{"compound": "alpha-quartz GeO2", "system": "diffusion of the Cl(O)-Vac(O) complex, path: the lowest for long-range travel along one line, charge +3", "method": "PBEsol", "remark": "the pair may not be bound; a rival form or path lies close; depends on the cell's size; not checked against measurements", "lowest principal component of the activation elastic dipole tensor, transition state minus the orientation average of the ground state (positive if the crystal expands) [eV]": -20.0, "intermediate principal component of the activation elastic dipole, saddle point minus orientation-averaged ground state (positive if it expands the crystal) [eV]": -0.4, "ΔP_max, largest principal elastic dipole of the transition state after subtracting the orientation-averaged ground-state dipole (positive for dilatation of the crystal) [eV]": 4.1}
{"compound": "CuAu-I ordered InGaAs2", "space_group": "P-4m2", "system": "Au migration by the interstitial mechanism, an ordered alloy, path: the lowest for long-range travel within one plane, charge +1", "method": "r²SCAN", "remark": "a rival form or path lies close; not checked against measurements", "lowest principal component of the activation elastic dipole tensor, transition state minus the orientation average of the ground state (positive if the crystal expands) [eV]": -8.0, "intermediate principal component of the activation elastic dipole, saddle point minus orientation-averaged ground state (positive if it expands the crystal) [eV]": -2.4, "ΔP_max, largest principal elastic dipole of the transition state after subtracting the orientation-averaged ground-state dipole (positive for dilatation of the crystal) [eV]": 3.3}
{"compound": "cubic InP", "space_group": "No. 216", "system": "interstitial antimony (Sb(i)) diffusion, path: the lowest for long-range travel, charge +1", "method": "r²SCAN", "remark": "a rival form or path lies close; this method missed its lab check", "lowest principal component of the activation elastic dipole tensor, transition state minus the orientation average of the ground state (positive if the crystal expands) [eV]": -6.9, "intermediate principal component of the activation elastic dipole, saddle point minus orientation-averaged ground state (positive if it expands the crystal) [eV]": -2.0, "ΔP_max, largest principal elastic dipole of the transition state after subtracting the orientation-averaged ground-state dipole (positive for dilatation of the crystal) [eV]": 5.3}
{"compound": "wurtzite BeO", "space_group": "No. 186", "system": "interstitial nitrogen (N(i)) diffusion, path: the lowest for long-range travel, charge -3", "method": "HSE06", "remark": "not checked against measurements", "lowest principal component of the activation elastic dipole tensor, transition state minus the orientation average of the ground state (positive if the crystal expands) [eV]": -2.1, "intermediate principal component of the activation elastic dipole, saddle point minus orientation-averaged ground state (positive if it expands the crystal) [eV]": 5.5, "ΔP_max, largest principal elastic dipole of the transition state after subtracting the orientation-averaged ground-state dipole (positive for dilatation of the crystal) [eV]": 12.0}
{"compound": "bixbyite Y2O3", "system": "interstitial lanthanum (La(i)) diffusion, path: the lowest for long-range travel, charge +3", "method": "PBEsol", "remark": "not checked against measurements", "lowest principal component of the activation elastic dipole tensor, transition state minus the orientation average of the ground state (positive if the crystal expands) [eV]": -0.2, "intermediate principal component of the activation elastic dipole, saddle point minus orientation-averaged ground state (positive if it expands the crystal) [eV]": 7.8, "ΔP_max, largest principal elastic dipole of the transition state after subtracting the orientation-averaged ground-state dipole (positive for dilatation of the crystal) [eV]": 11.1}
{"compound": "CaF2", "space_group": "Fm-3m", "system": "Al migration by the vacancy mechanism, path: the lowest for long-range travel, on Ca's site, paired with a vacancy of Ca, charge -1", "method": "r²SCAN", "remark": "a rival form or path lies close; not checked against measurements", "lowest principal component of the activation elastic dipole tensor, transition state minus the orientation average of the ground state (positive if the crystal expands) [eV]": -6.4, "intermediate principal component of the activation elastic dipole, saddle point minus orientation-averaged ground state (positive if it expands the crystal) [eV]": 3.2, "ΔP_max, largest principal elastic dipole of the transition state after subtracting the orientation-averaged ground-state dipole (positive for dilatation of the crystal) [eV]": 13.0}
{"compound": "rock-salt MgO", "system": "diffusion of the Sc(Mg)-Vac(Mg) complex, path: the lowest for long-range travel, charge -1", "method": "HSE06", "remark": "not checked against measurements", "lowest principal component of the activation elastic dipole tensor, transition state minus the orientation average of the ground state (positive if the crystal expands) [eV]": -4.5, "intermediate principal component of the activation elastic dipole, saddle point minus orientation-averaged ground state (positive if it expands the crystal) [eV]": -2.1, "ΔP_max, largest principal elastic dipole of the transition state after subtracting the orientation-averaged ground-state dipole (positive for dilatation of the crystal) [eV]": 18.9}
{"compound": "sinoite (Si2N2O)", "system": "interstitial nickel (Ni(i)) diffusion, path: the lowest for long-range travel along one line, charge +1", "method": "PBEsol", "remark": "a rival form or path lies close; the supercell may bias an open shell's anisotropy; not checked against measurements", "lowest principal component of the activation elastic dipole tensor, transition state minus the orientation average of the ground state (positive if the crystal expands) [eV]": 1.1, "intermediate principal component of the activation elastic dipole, saddle point minus orientation-averaged ground state (positive if it expands the crystal) [eV]": 2.9, "ΔP_max, largest principal elastic dipole of the transition state after subtracting the orientation-averaged ground-state dipole (positive for dilatation of the crystal) [eV]": 6.1}
{"compound": "monoclinic ZrO2", "system": "interstitial cobalt (Co(i)) diffusion, path: the lowest for long-range travel within one plane, charge +3", "method": "HSE06", "remark": "a change of spin could lower the barrier; a rival form or path lies close; the supercell may bias an open shell's anisotropy; not checked against measurements", "lowest principal component of the activation elastic dipole tensor, transition state minus the orientation average of the ground state (positive if the crystal expands) [eV]": 5.7, "intermediate principal component of the activation elastic dipole, saddle point minus orientation-averaged ground state (positive if it expands the crystal) [eV]": 17.4, "ΔP_max, largest principal elastic dipole of the transition state after subtracting the orientation-averaged ground-state dipole (positive for dilatation of the crystal) [eV]": 29.2}
{"compound": "Cu2O", "space_group": "Pn-3m", "system": "N migration by the interstitial mechanism, path: the lowest for long-range travel, charge +1", "method": "HSE06", "remark": "a rival form or path lies close; the supercell may bias an open shell's anisotropy; not checked against measurements", "lowest principal component of the activation elastic dipole tensor, transition state minus the orientation average of the ground state (positive if the crystal expands) [eV]": -6.1, "intermediate principal component of the activation elastic dipole, saddle point minus orientation-averaged ground state (positive if it expands the crystal) [eV]": -4.1, "ΔP_max, largest principal elastic dipole of the transition state after subtracting the orientation-averaged ground-state dipole (positive for dilatation of the crystal) [eV]": 1.7}
{"compound": "rutile SnO2", "space_group": "P42/mnm", "system": "N migration by the interstitial mechanism, path: the lowest for long-range travel along one line, charge +3", "method": "PBEsol", "remark": "not checked against measurements", "lowest principal component of the activation elastic dipole tensor, transition state minus the orientation average of the ground state (positive if the crystal expands) [eV]": -10.0, "intermediate principal component of the activation elastic dipole, saddle point minus orientation-averaged ground state (positive if it expands the crystal) [eV]": -3.8, "ΔP_max, largest principal elastic dipole of the transition state after subtracting the orientation-averaged ground-state dipole (positive for dilatation of the crystal) [eV]": 3.6}
{"compound": "BN", "space_group": "F-43m", "system": "As migration by the interstitial mechanism, path: the lowest for long-range travel, charge -1", "method": "HSE06", "remark": "a rival form or path lies close; not checked against measurements", "lowest principal component of the activation elastic dipole tensor, transition state minus the orientation average of the ground state (positive if the crystal expands) [eV]": -16.5, "intermediate principal component of the activation elastic dipole, saddle point minus orientation-averaged ground state (positive if it expands the crystal) [eV]": -3.2, "ΔP_max, largest principal elastic dipole of the transition state after subtracting the orientation-averaged ground-state dipole (positive for dilatation of the crystal) [eV]": 21.0}